Relaxed structures from a DFT study of H at the Σ27 (115)[1-10] symmetric tilt grain boundary in fcc Cu

They can include metastable forms and reference structures, such as a clean host or a free molecule. Learned potentials proposed many of the starting structures, and made any amorphous part.

A periodic cell (216 Cu and 1 H atoms), relaxed in r2SCAN with the first 30 atoms held:
217
Lattice="7.5851 0 0 0 13.1378 0 0 0 24.9664" pbc="T T T"
Cu 0 7.559 0.283
Cu 2.528 7.559 0.283
Cu 5.057 7.559 0.283
Cu 1.264 2.945 0.716
Cu 3.793 2.945 0.716
Cu 6.321 2.945 0.716
Cu 1.264 5.498 1.005
Cu 3.793 5.498 1.005
Cu 6.321 5.498 1.005
Cu 0 10.713 0.956
Cu 2.528 10.713 0.956
Cu 5.057 10.713 0.956
Cu 1.264 12.79 1.396
Cu 3.793 12.79 1.396
Cu 6.321 12.79 1.396
Cu 1.264 6.221 23.57
Cu 3.793 6.221 23.57
Cu 6.321 6.221 23.57
Cu 0 4.144 24.01
Cu 2.528 4.144 24.01
Cu 5.057 4.144 24.01
Cu 1.264 12.067 23.961
Cu 3.793 12.067 23.961
Cu 6.321 12.067 23.961
Cu 1.264 9.514 24.25
Cu 3.793 9.514 24.25
Cu 6.321 9.514 24.25
Cu 0 0.99 24.683
Cu 2.528 0.99 24.683
Cu 5.057 0.99 24.683
Cu 1.262 8.717 2.034
Cu 3.79 8.718 2.033
Cu 6.318 8.717 2.033
Cu 0.003 1.591 2.287
Cu 2.531 1.591 2.286
Cu 5.06 1.591 2.287
Cu 2.526 4.09 2.633
Cu 5.055 4.09 2.634
Cu 7.583 4.089 2.634
Cu 2.523 6.681 3.006
Cu 5.051 6.681 3.007
Cu 7.579 6.679 3.006
Cu 1.264 10.97 3.084
Cu 3.79 10.971 3.084
Cu 6.318 10.97 3.083
Cu 1.265 0.129 3.814
Cu 3.793 0.128 3.81
Cu 6.322 0.129 3.814
Cu 1.261 2.542 4.233
Cu 3.79 2.544 4.23
Cu 6.319 2.542 4.233
Cu 2.523 9.141 4.172
Cu 5.049 9.141 4.172
Cu 7.578 9.141 4.17
Cu 1.257 4.98 4.602
Cu 3.785 4.983 4.601
Cu 6.313 4.98 4.602
Cu 1.251 7.34 5.24
Cu 3.779 7.34 5.244
Cu 6.307 7.34 5.24
Cu 2.525 11.623 5.154
Cu 5.052 11.622 5.153
Cu 7.581 11.619 5.151
Cu 2.526 0.905 5.802
Cu 5.047 0.906 5.802
Cu 7.579 0.904 5.805
Cu 2.519 3.293 6.235
Cu 5.045 3.294 6.234
Cu 7.575 3.294 6.238
Cu 1.254 9.856 6.24
Cu 3.781 9.863 6.247
Cu 6.308 9.857 6.241
Cu 2.51 5.678 6.669
Cu 5.042 5.678 6.67
Cu 7.569 5.681 6.669
Cu 1.262 12.371 7.217
Cu 3.783 12.375 7.232
Cu 6.304 12.37 7.216
Cu 2.51 8.093 7.325
Cu 5.038 8.094 7.325
Cu 7.567 8.095 7.326
Cu 1.26 1.605 7.855
Cu 3.779 1.599 7.875
Cu 6.299 1.604 7.856
Cu 1.248 4.038 8.245
Cu 3.775 4.043 8.239
Cu 6.302 4.038 8.244
Cu 2.512 10.578 8.321
Cu 5.041 10.578 8.322
Cu 7.569 10.568 8.312
Cu 1.241 6.45 8.669
Cu 6.296 6.45 8.669
Cu 3.769 6.451 8.67
Cu 1.243 8.738 9.406
Cu 3.771 8.745 9.406
Cu 6.298 8.739 9.406
Cu 7.569 12.928 9.351
Cu 2.525 13.023 9.467
Cu 5.03 13.021 9.466
Cu 2.521 2.498 9.843
Cu 5.029 2.496 9.843
Cu 7.567 2.526 9.832
Cu 2.505 4.987 10.196
Cu 5.03 4.986 10.196
Cu 7.56 4.991 10.197
H 7.572 0.979 10.528
Cu 1.248 10.982 10.471
Cu 3.774 10.992 10.468
Cu 6.301 10.981 10.472
Cu 1.244 6.921 11.098
Cu 3.773 6.921 11.096
Cu 6.3 6.921 11.097
Cu 1.304 1.109 11.549
Cu 3.777 1.072 11.477
Cu 6.249 1.106 11.548
Cu 2.506 8.994 11.544
Cu 5.033 8.995 11.544
Cu 7.563 8.996 11.544
Cu 3.766 3.628 11.772
Cu 1.241 3.656 11.784
Cu 6.292 3.654 11.784
Cu 7.566 12.138 12.242
Cu 2.507 12.151 12.22
Cu 5.039 12.151 12.221
Cu 2.513 5.591 12.78
Cu 5.034 5.59 12.78
Cu 7.565 5.593 12.782
Cu 1.241 10.193 13.217
Cu 3.768 10.199 13.213
Cu 6.295 10.193 13.217
Cu 2.502 2.456 13.464
Cu 5.034 2.456 13.463
Cu 7.561 2.467 13.476
Cu 1.249 7.645 13.506
Cu 3.777 7.649 13.505
Cu 6.305 7.646 13.505
Cu 1.241 0.37 13.906
Cu 3.771 0.371 13.885
Cu 6.302 0.37 13.906
Cu 1.247 4.45 14.544
Cu 3.774 4.442 14.54
Cu 6.301 4.449 14.544
Cu 2.504 11.563 14.781
Cu 5.029 11.563 14.781
Cu 7.559 11.559 14.786
Cu 2.511 9.066 15.132
Cu 5.04 9.065 15.131
Cu 7.568 9.063 15.132
Cu 2.516 6.482 15.505
Cu 5.042 6.481 15.505
Cu 7.572 6.483 15.508
Cu 1.243 2.185 15.597
Cu 3.771 2.182 15.588
Cu 6.297 2.184 15.596
Cu 1.237 13.022 16.317
Cu 3.766 13.024 16.308
Cu 6.294 13.022 16.317
Cu 2.515 4.013 16.675
Cu 5.04 4.013 16.675
Cu 7.57 4.014 16.675
Cu 1.247 10.613 16.73
Cu 3.775 10.615 16.731
Cu 6.302 10.613 16.73
Cu 1.254 8.179 17.099
Cu 3.782 8.181 17.099
Cu 6.309 8.179 17.099
Cu 2.51 1.522 17.665
Cu 5.036 1.521 17.666
Cu 7.566 1.521 17.667
Cu 1.258 5.82 17.729
Cu 3.786 5.821 17.729
Cu 6.314 5.82 17.729
Cu 2.511 12.247 18.309
Cu 5.037 12.247 18.309
Cu 7.567 12.245 18.312
Cu 1.254 3.291 18.735
Cu 3.782 3.291 18.736
Cu 6.31 3.291 18.735
Cu 2.518 9.863 18.734
Cu 5.047 9.863 18.733
Cu 7.575 9.861 18.732
Cu 2.526 7.478 19.159
Cu 5.054 7.478 19.159
Cu 7.583 7.477 19.159
Cu 1.25 0.766 19.742
Cu 3.778 0.766 19.744
Cu 6.306 0.766 19.742
Cu 2.527 5.062 19.804
Cu 5.055 5.062 19.804
Cu 7.584 5.061 19.804
Cu 1.255 11.545 20.371
Cu 3.783 11.545 20.372
Cu 6.311 11.545 20.371
Cu 1.261 9.11 20.735
Cu 3.79 9.11 20.735
Cu 6.319 9.11 20.735
Cu 2.522 2.574 20.799
Cu 5.051 2.574 20.799
Cu 7.579 2.574 20.798
Cu 1.27 6.7 21.152
Cu 3.798 6.7 21.152
Cu 6.327 6.7 21.152
Cu 1.264 4.405 21.88
Cu 3.792 4.405 21.879
Cu 6.321 4.405 21.879
Cu 2.521 0.107 21.969
Cu 5.05 0.107 21.969
Cu 7.578 0.107 21.968
Cu 2.525 10.654 22.336
Cu 5.054 10.654 22.336
Cu 7.582 10.655 22.335
Cu 0.004 8.159 22.68
Cu 2.533 8.159 22.68
Cu 5.061 8.159 22.68
Cu 1.262 2.149 22.933
Cu 3.79 2.149 22.933
Cu 6.318 2.149 22.933

A periodic cell (215 Cu and 1 H atoms), relaxed in r2SCAN with the first 30 atoms held:
216
Lattice="7.5851 0 0 0 13.1378 0 0 0 24.9664" pbc="T T T"
Cu 0 7.559 0.283
Cu 2.528 7.559 0.283
Cu 5.057 7.559 0.283
Cu 1.264 2.945 0.716
Cu 3.793 2.945 0.716
Cu 6.321 2.945 0.716
Cu 1.264 5.498 1.005
Cu 3.793 5.498 1.005
Cu 6.321 5.498 1.005
Cu 0 10.713 0.956
Cu 2.528 10.713 0.956
Cu 5.057 10.713 0.956
Cu 1.264 12.79 1.396
Cu 3.793 12.79 1.396
Cu 6.321 12.79 1.396
Cu 1.264 6.221 23.57
Cu 3.793 6.221 23.57
Cu 6.321 6.221 23.57
Cu 0 4.144 24.01
Cu 2.528 4.144 24.01
Cu 5.057 4.144 24.01
Cu 1.264 12.067 23.961
Cu 3.793 12.067 23.961
Cu 6.321 12.067 23.961
Cu 1.264 9.514 24.25
Cu 3.793 9.514 24.25
Cu 6.321 9.514 24.25
Cu 0 0.99 24.683
Cu 2.528 0.99 24.683
Cu 5.057 0.99 24.683
Cu 1.262 8.716 2.038
Cu 3.79 8.715 2.038
Cu 6.319 8.715 2.038
Cu 0.003 1.591 2.291
Cu 2.532 1.59 2.291
Cu 5.06 1.59 2.292
Cu 2.527 4.087 2.638
Cu 5.055 4.087 2.638
Cu 7.584 4.087 2.638
Cu 2.523 6.676 3.007
Cu 5.051 6.676 3.014
Cu 7.58 6.676 3.008
Cu 1.263 10.971 3.09
Cu 3.791 10.97 3.09
Cu 6.32 10.97 3.09
Cu 1.266 0.128 3.821
Cu 3.795 0.128 3.821
Cu 6.323 0.128 3.822
Cu 1.262 2.538 4.242
Cu 3.79 2.537 4.243
Cu 6.319 2.537 4.243
Cu 2.523 9.14 4.179
Cu 5.051 9.138 4.177
Cu 7.579 9.14 4.179
Cu 1.258 4.974 4.61
Cu 3.785 4.973 4.609
Cu 6.315 4.973 4.609
Cu 1.252 7.335 5.242
Cu 3.778 7.333 5.246
Cu 6.312 7.333 5.247
Cu 2.525 11.623 5.17
Cu 5.053 11.62 5.168
Cu 7.582 11.623 5.17
Cu 2.523 0.897 5.822
Cu 5.053 0.893 5.825
Cu 7.582 0.897 5.823
Cu 1.254 9.854 6.249
Cu 2.517 3.284 6.251
Cu 5.047 3.279 6.251
Cu 7.576 3.284 6.252
Cu 3.782 9.853 6.251
Cu 6.311 9.853 6.251
Cu 2.511 5.671 6.675
Cu 5.042 5.664 6.672
Cu 7.573 5.671 6.676
Cu 2.505 8.085 7.337
Cu 5.04 8.078 7.319
Cu 7.575 8.085 7.337
Cu 1.257 12.369 7.257
Cu 3.782 12.367 7.254
Cu 6.317 12.366 7.255
Cu 1.252 1.597 7.889
Cu 3.78 1.589 7.891
Cu 6.309 1.588 7.892
Cu 1.247 4.04 8.262
Cu 3.771 4.03 8.255
Cu 6.306 4.029 8.255
Cu 2.511 10.557 8.329
Cu 5.043 10.57 8.322
Cu 7.575 10.557 8.329
Cu 1.243 6.44 8.693
Cu 3.763 6.437 8.666
Cu 6.307 6.437 8.666
Cu 1.244 8.71 9.43
Cu 3.783 8.728 9.397
Cu 6.292 8.729 9.395
Cu 2.519 13.021 9.488
Cu 5.044 13.006 9.495
Cu 7.571 13.022 9.488
Cu 2.509 2.488 9.854
Cu 5.038 2.479 9.852
Cu 7.569 2.488 9.854
Cu 2.487 5.006 10.214
Cu 5.032 4.978 10.187
Cu 7.576 5.003 10.211
Cu 1.248 10.991 10.466
Cu 3.77 10.957 10.474
Cu 6.311 10.959 10.474
H 1.242 7.982 10.974
Cu 3.774 6.898 11.077
Cu 6.298 6.898 11.076
Cu 1.248 1.077 11.477
Cu 3.775 1.081 11.478
Cu 6.306 1.081 11.478
Cu 5.035 8.963 11.538
Cu 2.505 8.919 11.555
Cu 7.564 8.92 11.554
Cu 1.238 3.634 11.769
Cu 3.762 3.64 11.765
Cu 6.301 3.639 11.764
Cu 2.511 12.159 12.201
Cu 5.039 12.159 12.195
Cu 7.567 12.159 12.202
Cu 2.494 5.603 12.726
Cu 7.581 5.603 12.724
Cu 5.037 5.587 12.756
Cu 1.24 10.197 13.193
Cu 3.761 10.188 13.178
Cu 6.304 10.188 13.178
Cu 2.504 2.433 13.437
Cu 5.032 2.441 13.433
Cu 7.559 2.433 13.437
Cu 1.247 7.616 13.506
Cu 3.771 7.627 13.493
Cu 6.31 7.626 13.493
Cu 1.244 0.359 13.877
Cu 3.775 0.36 13.875
Cu 6.298 0.36 13.876
Cu 1.245 4.445 14.493
Cu 3.771 4.44 14.505
Cu 6.305 4.441 14.504
Cu 5.03 11.545 14.753
Cu 2.504 11.556 14.762
Cu 7.556 11.555 14.762
Cu 2.513 9.06 15.107
Cu 5.04 9.056 15.109
Cu 7.568 9.059 15.107
Cu 2.515 6.471 15.492
Cu 5.044 6.472 15.492
Cu 7.572 6.471 15.492
Cu 1.241 2.183 15.565
Cu 3.769 2.18 15.566
Cu 6.298 2.18 15.565
Cu 1.236 13.02 16.293
Cu 3.767 13.018 16.292
Cu 6.29 13.017 16.292
Cu 2.511 4.014 16.643
Cu 5.042 4.012 16.646
Cu 7.571 4.014 16.643
Cu 1.246 10.608 16.712
Cu 3.774 10.608 16.711
Cu 6.302 10.607 16.711
Cu 1.254 8.176 17.084
Cu 3.781 8.174 17.082
Cu 6.312 8.174 17.081
Cu 2.508 1.52 17.642
Cu 5.036 1.523 17.643
Cu 7.564 1.52 17.642
Cu 1.257 5.815 17.719
Cu 3.785 5.813 17.718
Cu 6.315 5.813 17.718
Cu 2.509 12.244 18.292
Cu 5.037 12.243 18.291
Cu 7.566 12.244 18.291
Cu 1.253 3.292 18.713
Cu 3.781 3.292 18.714
Cu 6.311 3.293 18.715
Cu 2.518 9.861 18.721
Cu 5.047 9.858 18.718
Cu 7.575 9.861 18.721
Cu 2.526 7.475 19.149
Cu 5.055 7.474 19.145
Cu 7.583 7.475 19.149
Cu 1.249 0.767 19.725
Cu 3.778 0.767 19.724
Cu 6.305 0.767 19.724
Cu 2.526 5.058 19.799
Cu 5.055 5.057 19.797
Cu 7.584 5.058 19.799
Cu 1.254 11.545 20.359
Cu 3.783 11.545 20.359
Cu 6.311 11.546 20.359
Cu 1.262 9.11 20.726
Cu 3.791 9.11 20.726
Cu 6.318 9.11 20.726
Cu 2.522 2.575 20.786
Cu 5.05 2.575 20.786
Cu 7.578 2.575 20.785
Cu 1.27 6.699 21.147
Cu 3.8 6.699 21.146
Cu 6.326 6.699 21.146
Cu 1.263 4.403 21.878
Cu 3.792 4.404 21.877
Cu 6.32 4.404 21.877
Cu 2.521 0.106 21.958
Cu 5.049 0.108 21.959
Cu 7.577 0.107 21.958
Cu 2.525 10.656 22.329
Cu 5.053 10.657 22.329
Cu 7.582 10.656 22.329
Cu 0.004 8.16 22.676
Cu 2.533 8.16 22.675
Cu 5.061 8.16 22.677
Cu 1.261 2.146 22.927
Cu 3.79 2.147 22.927
Cu 6.319 2.147 22.927

A periodic cell (216 Cu and 1 H atoms), relaxed in r2SCAN with the first 30 atoms held:
217
Lattice="7.5851 0 0 0 13.1378 0 0 0 24.9664" pbc="T T T"
Cu 0 7.559 0.283
Cu 2.528 7.559 0.283
Cu 5.057 7.559 0.283
Cu 1.264 2.945 0.716
Cu 3.793 2.945 0.716
Cu 6.321 2.945 0.716
Cu 1.264 5.498 1.005
Cu 3.793 5.498 1.005
Cu 6.321 5.498 1.005
Cu 0 10.713 0.956
Cu 2.528 10.713 0.956
Cu 5.057 10.713 0.956
Cu 1.264 12.79 1.396
Cu 3.793 12.79 1.396
Cu 6.321 12.79 1.396
Cu 1.264 6.221 23.57
Cu 3.793 6.221 23.57
Cu 6.321 6.221 23.57
Cu 0 4.144 24.01
Cu 2.528 4.144 24.01
Cu 5.057 4.144 24.01
Cu 1.264 12.067 23.961
Cu 3.793 12.067 23.961
Cu 6.321 12.067 23.961
Cu 1.264 9.514 24.25
Cu 3.793 9.514 24.25
Cu 6.321 9.514 24.25
Cu 0 0.99 24.683
Cu 2.528 0.99 24.683
Cu 5.057 0.99 24.683
Cu 1.262 8.719 2.034
Cu 3.79 8.718 2.034
Cu 6.319 8.718 2.035
Cu 0.003 1.589 2.288
Cu 2.531 1.589 2.287
Cu 5.06 1.589 2.288
Cu 2.526 4.086 2.632
Cu 5.055 4.088 2.632
Cu 7.583 4.087 2.633
Cu 2.523 6.679 3.004
Cu 5.051 6.679 3.005
Cu 7.579 6.679 3.004
Cu 1.263 10.971 3.088
Cu 3.792 10.971 3.089
Cu 6.319 10.971 3.089
Cu 1.266 0.128 3.818
Cu 3.794 0.128 3.817
Cu 6.322 0.128 3.817
Cu 1.261 2.538 4.234
Cu 3.789 2.54 4.234
Cu 6.317 2.539 4.234
Cu 2.522 9.14 4.172
Cu 5.05 9.141 4.173
Cu 7.579 9.14 4.172
Cu 1.256 4.975 4.599
Cu 3.785 4.975 4.6
Cu 6.313 4.975 4.6
Cu 1.251 7.335 5.236
Cu 3.78 7.336 5.236
Cu 6.308 7.335 5.236
Cu 2.525 11.623 5.164
Cu 5.053 11.626 5.168
Cu 7.581 11.623 5.163
Cu 2.524 0.899 5.814
Cu 5.051 0.899 5.816
Cu 7.578 0.9 5.814
Cu 2.518 3.285 6.237
Cu 5.046 3.283 6.24
Cu 7.574 3.286 6.237
Cu 1.253 9.855 6.242
Cu 3.781 9.855 6.242
Cu 6.31 9.855 6.242
Cu 2.512 5.672 6.663
Cu 5.04 5.673 6.664
Cu 7.569 5.672 6.663
Cu 1.255 12.369 7.241
Cu 2.51 8.085 7.318
Cu 5.038 8.088 7.321
Cu 7.566 8.085 7.319
Cu 3.783 12.371 7.251
Cu 6.314 12.372 7.25
Cu 1.251 1.599 7.876
Cu 3.778 1.593 7.882
Cu 6.309 1.594 7.882
Cu 1.246 4.034 8.239
Cu 3.773 4.033 8.239
Cu 6.302 4.035 8.239
Cu 2.514 10.561 8.315
Cu 5.041 10.566 8.317
Cu 7.569 10.561 8.316
Cu 1.241 6.441 8.661
Cu 3.769 6.443 8.662
Cu 6.298 6.443 8.662
Cu 1.243 8.722 9.4
Cu 3.772 8.731 9.404
Cu 6.299 8.73 9.404
Cu 2.531 13.034 9.462
Cu 5.042 13.025 9.502
Cu 7.553 13.033 9.461
Cu 2.511 2.497 9.844
Cu 5.038 2.492 9.842
Cu 7.565 2.497 9.843
Cu 2.504 4.984 10.187
Cu 5.032 4.981 10.187
Cu 7.559 4.985 10.187
Cu 1.246 10.922 10.469
Cu 3.785 10.967 10.468
Cu 6.29 10.965 10.467
H 1.242 12.653 10.8
Cu 1.243 6.906 11.095
Cu 3.772 6.907 11.092
Cu 6.3 6.908 11.092
Cu 3.788 1.112 11.494
Cu 6.293 1.111 11.493
Cu 1.247 1.16 11.535
Cu 2.507 8.975 11.546
Cu 5.034 8.972 11.548
Cu 7.56 8.975 11.546
Cu 3.768 3.64 11.765
Cu 6.294 3.639 11.765
Cu 1.238 3.652 11.769
Cu 2.518 12.169 12.217
Cu 5.037 12.179 12.196
Cu 7.556 12.169 12.216
Cu 2.511 5.583 12.779
Cu 5.038 5.583 12.779
Cu 7.563 5.583 12.778
Cu 1.24 10.196 13.205
Cu 3.767 10.21 13.193
Cu 6.297 10.211 13.193
Cu 2.503 2.471 13.46
Cu 5.032 2.477 13.466
Cu 7.56 2.47 13.46
Cu 1.248 7.639 13.505
Cu 3.775 7.645 13.5
Cu 6.306 7.646 13.5
Cu 1.244 0.385 13.904
Cu 3.772 0.384 13.881
Cu 6.301 0.384 13.88
Cu 1.245 4.458 14.55
Cu 3.772 4.456 14.55
Cu 6.304 4.456 14.55
Cu 2.502 11.571 14.766
Cu 5.031 11.572 14.766
Cu 7.561 11.571 14.766
Cu 2.512 9.072 15.12
Cu 5.04 9.077 15.115
Cu 7.567 9.072 15.12
Cu 2.515 6.49 15.507
Cu 5.043 6.491 15.502
Cu 7.571 6.49 15.509
Cu 1.241 2.193 15.592
Cu 3.769 2.189 15.587
Cu 6.299 2.188 15.587
Cu 1.237 13.027 16.31
Cu 3.765 13.028 16.302
Cu 6.294 13.028 16.301
Cu 2.513 4.015 16.681
Cu 5.042 4.014 16.679
Cu 7.569 4.015 16.681
Cu 1.246 10.62 16.718
Cu 3.774 10.621 16.718
Cu 6.303 10.621 16.718
Cu 1.253 8.187 17.093
Cu 3.783 8.188 17.091
Cu 6.308 8.188 17.091
Cu 2.509 1.524 17.661
Cu 5.037 1.525 17.659
Cu 7.564 1.524 17.661
Cu 1.257 5.826 17.727
Cu 3.786 5.827 17.726
Cu 6.313 5.827 17.725
Cu 2.511 12.249 18.303
Cu 7.565 12.25 18.303
Cu 5.038 12.252 18.301
Cu 1.253 3.29 18.738
Cu 3.781 3.291 18.738
Cu 6.31 3.291 18.739
Cu 2.518 9.867 18.725
Cu 5.046 9.869 18.725
Cu 7.574 9.866 18.724
Cu 2.526 7.482 19.154
Cu 5.054 7.483 19.154
Cu 7.582 7.482 19.154
Cu 1.25 0.768 19.738
Cu 3.778 0.769 19.738
Cu 6.306 0.769 19.739
Cu 2.526 5.065 19.801
Cu 5.055 5.065 19.8
Cu 7.583 5.065 19.801
Cu 1.255 11.547 20.366
Cu 3.783 11.548 20.366
Cu 6.311 11.548 20.367
Cu 1.262 9.113 20.73
Cu 3.79 9.113 20.73
Cu 6.318 9.113 20.73
Cu 2.522 2.574 20.8
Cu 5.05 2.574 20.799
Cu 7.579 2.574 20.8
Cu 1.27 6.703 21.149
Cu 3.798 6.702 21.149
Cu 6.326 6.702 21.149
Cu 1.264 4.407 21.878
Cu 3.792 4.407 21.878
Cu 6.32 4.407 21.877
Cu 2.521 0.108 21.967
Cu 5.049 0.108 21.966
Cu 7.578 0.108 21.967
Cu 2.525 10.656 22.333
Cu 5.053 10.656 22.333
Cu 7.582 10.656 22.333
Cu 0.004 8.161 22.678
Cu 2.533 8.161 22.678
Cu 5.061 8.16 22.678
Cu 6.318 2.15 22.934
Cu 1.261 2.151 22.934
Cu 3.79 2.15 22.934

A slab (216 Cu and 1 H atoms), relaxed in r2SCAN with the first 30 atoms held:
217
Lattice="7.5851 0 0 0 13.1378 0 0 0 37.52" pbc="T T F"
Cu 1.266 6.223 17.369
Cu 3.794 6.223 17.369
Cu 6.323 6.223 17.369
Cu 1.266 12.188 17.697
Cu 3.794 12.188 17.697
Cu 6.323 12.188 17.697
Cu 0.002 4.132 17.846
Cu 2.53 4.132 17.846
Cu 5.058 4.132 17.846
Cu 1.266 9.626 17.923
Cu 3.794 9.626 17.923
Cu 6.323 9.626 17.923
Cu 0.002 1.092 18.563
Cu 2.53 1.092 18.563
Cu 5.058 1.092 18.563
Cu 0.002 7.661 18.952
Cu 2.53 7.661 18.952
Cu 5.058 7.661 18.952
Cu 1.266 3.057 19.593
Cu 3.794 3.057 19.593
Cu 6.323 3.057 19.593
Cu 0.002 10.701 19.669
Cu 2.53 10.701 19.669
Cu 5.058 10.701 19.669
Cu 1.266 5.619 19.819
Cu 3.794 5.619 19.819
Cu 6.323 5.619 19.819
Cu 1.266 12.792 20.146
Cu 3.794 12.792 20.146
Cu 6.323 12.792 20.146
H 1.247 1.902 6.347
Cu 5.038 5.337 6.5
Cu 2.507 5.358 6.499
Cu 7.569 5.358 6.499
Cu 3.776 9.748 7.048
Cu 6.308 9.748 7.047
Cu 1.25 9.751 7.045
Cu 2.511 2.795 7.12
Cu 7.571 2.794 7.12
Cu 5.041 2.803 7.17
Cu 1.258 0.559 7.427
Cu 3.808 0.54 7.473
Cu 6.291 0.541 7.473
Cu 1.247 7.233 7.541
Cu 3.778 7.227 7.539
Cu 6.301 7.227 7.538
Cu 5.042 11.538 8.214
Cu 2.509 11.561 8.198
Cu 7.573 11.561 8.197
Cu 3.761 4.622 8.406
Cu 6.316 4.622 8.406
Cu 1.246 4.654 8.425
Cu 2.514 8.931 8.936
Cu 5.043 8.925 8.936
Cu 7.571 8.93 8.936
Cu 3.765 2.259 9.21
Cu 6.315 2.259 9.211
Cu 1.248 2.278 9.251
Cu 2.516 6.481 9.623
Cu 5.042 6.457 9.61
Cu 7.567 6.48 9.623
Cu 1.247 13.026 9.797
Cu 3.771 13.016 9.817
Cu 6.308 13.015 9.818
Cu 1.253 10.639 10.336
Cu 3.781 10.635 10.337
Cu 6.311 10.634 10.338
Cu 2.518 4.007 10.49
Cu 5.042 4.001 10.488
Cu 7.566 4.008 10.491
Cu 1.253 8.227 10.973
Cu 3.785 8.221 10.971
Cu 6.307 8.222 10.972
Cu 5.044 1.521 11.25
Cu 2.518 1.514 11.262
Cu 7.569 1.514 11.262
Cu 1.256 5.776 11.677
Cu 3.785 5.777 11.678
Cu 6.311 5.776 11.679
Cu 2.516 12.275 11.886
Cu 5.047 12.278 11.882
Cu 7.579 12.275 11.886
Cu 2.525 9.914 12.442
Cu 5.053 9.916 12.444
Cu 7.58 9.914 12.442
Cu 1.257 3.224 12.521
Cu 3.785 3.223 12.52
Cu 6.314 3.223 12.52
Cu 2.525 7.496 12.994
Cu 5.053 7.494 12.995
Cu 7.582 7.495 12.995
Cu 1.255 0.789 13.37
Cu 3.786 0.788 13.371
Cu 6.31 0.787 13.372
Cu 2.527 4.987 13.669
Cu 5.055 4.986 13.668
Cu 7.583 4.987 13.67
Cu 1.261 11.582 14.011
Cu 3.791 11.583 14.009
Cu 6.317 11.583 14.01
Cu 1.266 9.148 14.481
Cu 3.794 9.147 14.48
Cu 6.322 9.148 14.481
Cu 2.525 2.528 14.599
Cu 5.053 2.529 14.597
Cu 7.581 2.528 14.6
Cu 1.267 6.679 14.953
Cu 3.796 6.679 14.953
Cu 6.323 6.679 14.954
Cu 2.523 0.13 15.626
Cu 5.051 0.13 15.632
Cu 7.58 0.13 15.625
Cu 1.264 4.365 15.723
Cu 3.793 4.365 15.723
Cu 6.32 4.365 15.724
Cu 0 10.745 16.029
Cu 2.53 10.746 16.029
Cu 5.057 10.745 16.028
Cu 0.005 8.187 16.424
Cu 2.534 8.187 16.425
Cu 5.062 8.188 16.426
Cu 1.262 2.101 16.737
Cu 3.791 2.102 16.735
Cu 6.319 2.101 16.736
Cu 1.264 8.667 20.78
Cu 3.792 8.668 20.779
Cu 6.321 8.667 20.779
Cu 0.008 1.617 21.091
Cu 2.536 1.617 21.091
Cu 5.064 1.617 21.092
Cu 0.002 4.175 21.487
Cu 2.531 4.175 21.486
Cu 5.059 4.175 21.486
Cu 1.267 10.931 21.792
Cu 3.795 10.931 21.791
Cu 6.324 10.931 21.791
Cu 2.525 6.697 21.891
Cu 5.054 6.697 21.891
Cu 7.583 6.697 21.891
Cu 1.272 0.107 22.562
Cu 3.8 0.107 22.562
Cu 6.328 0.107 22.562
Cu 0 9.093 22.917
Cu 2.529 9.093 22.917
Cu 5.057 9.093 22.916
Cu 1.269 2.577 23.035
Cu 3.798 2.577 23.035
Cu 6.326 2.577 23.035
Cu 1.266 5.011 23.505
Cu 3.794 5.011 23.505
Cu 6.322 5.011 23.506
Cu 0.003 11.551 23.845
Cu 2.532 11.551 23.845
Cu 5.06 11.551 23.845
Cu 1.26 7.355 24.149
Cu 3.788 7.355 24.148
Cu 6.317 7.355 24.148
Cu 0.002 0.923 24.52
Cu 2.531 0.923 24.52
Cu 5.059 0.923 24.52
Cu 1.263 9.788 24.995
Cu 3.791 9.788 24.995
Cu 6.319 9.788 24.995
Cu 0.001 3.341 25.075
Cu 2.529 3.341 25.074
Cu 5.058 3.341 25.074
Cu 2.525 5.702 25.629
Cu 5.053 5.702 25.629
Cu 7.581 5.702 25.629
Cu 1.262 12.339 25.835
Cu 3.79 12.339 25.835
Cu 6.318 12.339 25.835
Cu 2.521 8.082 26.263
Cu 5.05 8.082 26.263
Cu 7.578 8.082 26.263
Cu 1.26 1.65 26.542
Cu 3.788 1.65 26.542
Cu 6.317 1.65 26.542
Cu 2.52 10.565 27.026
Cu 5.048 10.565 27.026
Cu 7.577 10.565 27.026
Cu 1.26 4.06 27.184
Cu 3.789 4.059 27.183
Cu 6.317 4.06 27.183
Cu 1.254 6.44 27.699
Cu 3.783 6.44 27.699
Cu 6.311 6.44 27.699
Cu 2.52 13.037 27.891
Cu 5.049 13.038 27.892
Cu 7.577 13.038 27.891
Cu 1.253 8.826 28.302
Cu 3.781 8.826 28.302
Cu 6.31 8.825 28.302
Cu 2.521 2.348 28.582
Cu 5.05 2.348 28.582
Cu 7.578 2.348 28.582
Cu 1.254 11.207 29.099
Cu 3.782 11.208 29.099
Cu 6.311 11.208 29.099
Cu 2.52 4.977 29.315
Cu 5.048 4.977 29.315
Cu 7.576 4.977 29.315
Cu 1.255 0.644 29.979
Cu 3.783 0.644 29.979
Cu 6.312 0.644 29.979
Cu 1.261 7.123 30.05
Cu 3.79 7.123 30.05
Cu 6.318 7.123 30.051
Cu 2.52 9.37 30.356
Cu 5.048 9.371 30.356
Cu 7.577 9.37 30.356
Cu 1.256 3.169 30.469
Cu 3.785 3.17 30.469
Cu 6.313 3.17 30.47
Cu 2.518 11.899 31.023
Cu 5.046 11.899 31.022
Cu 7.574 11.899 31.023
